Computed values

r²SCAN+U+rVV10 gives ZnMnI4 [No. 112] (remark: the magnetic order is undecided) a net magnetization of 0.0 μB/atom.
DFT (PBE) gives Rb2NaIO5 [No. 107] a net magnetization of 0.0 μB/atom.